With DFT (PBEsol), we obtain for RbTlCdSe$_2$ in C2/m, no. 12 a K$_0$ of 13 GPa. Calculations on RuCoAl in Cmcm, no. 63 with PET-OMat-S (machine-learned potential) yield a K$_0$ of 182 GPa. Calculations on AgCdHgAlS$_4$ in Ama2, no. 40 with PET-OMat-S (machine-learned potential) yield a K$_0$ of 47 GPa. With r2SCAN+D3(BJ), we obtain for NbCl3Br in C2/m a K$_0$ of 18 GPa. Calculations on FeCo$_2$Pt$_5$Ni$_2$ in P2/m, no. 10 with EAM (force field) yield a K$_0$ of 221 GPa. With MACE-MPA-0 (machine-learned potential), we obtain for NiPd$_5$Sn$_8$ in P1, no. 1 a K$_0$ of 87 GPa. With DFT (PBEsol), we obtain for Mg2LaY2 in Cmcm a K$_0$ of 40 GPa. With DFT (PBEsol), we obtain for ordered Ga$_{0.25}$Al$_{0.75}$As$_{0.5}$Sb$_{0.25}$P$_{0.25}$ in Pm, no. 6 a K$_0$ of 69 GPa. With DFT (PBEsol), we obtain for Cs$_2$GeI$_4$ in I4/mmm, no. 139 a K$_0$ of 15 GPa. Calculations on Hf$_3$Nb$_3$SnSi in R$\bar{3}$, no. 148 with MACE-MPA-0 (machine-learned potential) yield a K$_0$ of 136 GPa. With SevenNet-0+D3(BJ) (machine-learned potential), we obtain for ordered In$_{0.2}$Ga$_{0.4}$Al$_{0.4}$P$_{0.6}$Sb$_{0.4}$ in C2, no. 5 a K$_0$ of 64 GPa. Calculations on CsAcCl$_4$ in Fd$\bar{3}$m, no. 227 with PET-MAD-S 1.6 (machine-learned potential) yield a K$_0$ of 26 GPa. With PET-OMat-S (machine-learned potential), we obtain for CuHg$_3$Co$_4$S$_8$ in R$\bar{3}$m, no. 166 a K$_0$ of 75 GPa. With DFT (PBEsol), we obtain for NbV$_2$C in Cmcm, no. 63 a K$_0$ of 262 GPa. Calculations on Ca$_2$Pd$_4$AgSb$_3$ in P$\bar{4}$m2, no. 115 with MACE-MPA-0 (machine-learned potential) yield a K$_0$ of 72 GPa. Calculations on CaY6Se8 in Fm-3m with DFT (PBEsol) yield a K$_0$ of 73 GPa. Calculations on Pd4AgHg2 in Immm with r2SCAN meta-GGA yield a K$_0$ of 138 GPa. With r2SCAN meta-GGA, we obtain for Sc$_2$C$_3$N$_6$ in C2/m, no. 12 a K$_0$ of 126 GPa. With EAM (force field), we obtain for Pd$_2$Cu$_5$ in C2/m, no. 12 a K$_0$ of 127 GPa. Calculations on CdHg4ZnS6 in Cm with Stillinger-Weber (force field) yield a K$_0$ of 67 GPa. Calculations on Hf$_2$Ni$_2$AlSb in I$\bar{4}$2d, no. 122 with DFT (PBEsol) yield a K$_0$ of 141 GPa. With DFT (PBEsol), we obtain for Ni$_7$As$_2$Te in I4/mmm, no. 139 a K$_0$ of 175 GPa. Calculations on Ta$_2$WMn in P4/mmm, no. 123 with DFT (PBEsol) yield a K$_0$ of 258 GPa. Calculations on Rh$_4$Co in C2/m, no. 12 with PET-OMat-S (machine-learned potential) yield a K$_0$ of 210 GPa. With PET-MAD-S 1.6 (machine-learned potential), we obtain for TaRu$_6$Ga$_5$ in Cmmm, no. 65 a K$_0$ of 189 GPa. Calculations on La4Y4Sn3GeO2 in Amm2 with SevenNet-0 (machine-learned potential) yield a K$_0$ of 64 GPa. Calculations on K$_4$TlInCl$_6$ in C2/m, no. 12 with r2SCAN meta-GGA yield a K$_0$ of 20 GPa. Calculations on Co$_2$AgAl$_4$ in R3m, no. 160 with PET-OMat-S (machine-learned potential) yield a K$_0$ of 106 GPa. With Stillinger-Weber (force field), we obtain for Zn$_3$Cd$_3$S$_2$SeTe$_3$ in Cm, no. 8 a K$_0$ of 62 GPa. Calculations on ordered YSi$_{1.5}$Ge$_{1.5}$ in C2/m, no. 12 with DFT (PBEsol) yield a K$_0$ of 89 GPa. With DFT (PBEsol), we obtain for Ca$_3$Mg$_4$Sc in P4/mmm, no. 123 a K$_0$ of 31 GPa. With PET-MAD-S 1.6 (machine-learned potential), we obtain for Ca$_2$CdAsSb in Cmc2$_1$, no. 36 a K$_0$ of 41 GPa.